Calculated properties

[r²SCAN] ordered Mg2.5Zn0.5Ga (#194), In substituting for Zn, 1 in 6: ΔE_sub = 0.38 eV